Calculated properties

[hybrid DFT (HSE06)] AuAg3In2 (Pm): formation energy = -0.1 eV/atom